Simulation summary

## δ-molybdenum mononitride [P63mc], ε_biax = -3% in the (0001) plane
PBEsol results
out-of-plane strain normal to (0001): 1.793 %

## HfSn2TiO8 [C2/m]
WC results
conduction-band effective mass: 0.51 mₑ

## Nb2W3C2N3 [Pm]
WC results
DOS within ~0.2 eV of EF: 0.178 states/eV per atom

## WMnZn [Ama2]
PBE results
DOS within ~0.4 eV of EF: 0.961 states/eV per atom

## PbCd4S4Se [I-4m2], -3% biaxial strain in the (100) plane
PBE+D3 results
calculated Eg^dir: 1.153 eV

## Mg2Zn3O5 [I-4m2], uniaxial [001] strain of -0.75%
rigid-ion Morse (force field) results
strain energy: 0.078 meV/atom
σ (uniaxial, tension positive): -0.276 GPa

## Sn2Si3C4Ge [R3m], ε_biax = +0.5% in the (0001) plane
PBEsol results
out-of-plane strain normal to (0001): -0.183 %

## Ba3HfSn2O9 [P4/mmm], ε_biax = -2% in the (001) plane
PBE results
mean atomic volume: 14.2 Å³/atom

## ZrNbF6 [Fm-3m], ε_biax = +0.5% in the (111) plane
PBE results
calculated energy band gap: 0.00 eV

## H [I4/mmm], -1.2% uniaxial strain along [001]
HSE06 results
calculated Eg^dir: 11.22 eV
observed: unstrained H2 (solid, P63/mmc): band gap 15.0 eV (solid molecular hydrogen)

## IrPt2NiSi4 [Pm], -1.5% biaxial strain in the (100) plane
r2SCAN results
DOS within ~0.2 eV of EF: 0.222 states/eV per atom

## Mg2AsCl [P3m1], ε_biax = -2.4% in the (0001) plane
MACE-MPA-0+D3(BJ) (machine-learned potential) results
remark: without LO-TO splitting
maximum zone-center phonon frequency (no LO-TO splitting): 325 cm^-1

## K2TaAsO6 [Fm-3m]
PBE results
conduction-band effective mass: 0.36 mₑ

## MgAl [P-6m2]
MEAM (force field) results
K0: 50 GPa

## Ca3SiS [P3m1]
HSE06 results
calculated Eg^dir: 1.472 eV

## BaSrFeBiO6 [F-43m], ε_biax = +3.6% in the (001) plane
LDA results
remark: not the ground state
maximum atom-resolved spin moment: 2.526 μ_B

## NbCo6Ge6 [P6/mmm], in the unit cell of NbRh6Ge6
r2SCAN results
DOS within ~0.4 eV of EF: 0.808 states/eV per atom

## TiMoN2 [P63/mmc], under 4 GPa
PBEsol results
mean atomic volume: 9.5 Å³/atom

## rock-salt NaBr [Fm-3m], -0.75% biaxial strain in the (111) plane
r2SCAN+D3(BJ) results
calculated energy band gap: 5.09 eV
observed: unstrained NaBr (Fm-3m): band gap 7.4 eV

## TiZrCN [P4/mmm], uniaxial [100] strain of +1.5%
PBEsol results
minimum optical phonon frequency ω_min at the Γ point (imaginary modes negative): 229.3 cm^-1

## Ga4TeSe3 [P3m1], -2.25% uniaxial strain along [1-100], other dimensions held
PBE+D3(BJ) results
calculated Eg^dir: 0.474 eV

## MgCdSSe [R3m], uniaxial strain ∥ [0001]: +2.4%, transverse dimensions constant
PBEsol results
strain energy: 3.543 meV/atom
σ (uniaxial, tension positive): 2.030 GPa

## AuNi3 [Pmmm]
PBEsol results
DOS within ~0.2 eV of EF: 1.508 states/eV per atom
Fermi-surface average of vF: 2.053 10⁵ m/s
spin polarization P close to the Fermi level: -77.30 %
maximum atom-resolved spin moment: 0.655 μ_B

## InGaSSe [Pm], uniaxial [100] strain of -0.75%
PBE0@PBE results
calculated Eg^dir: 2.152 eV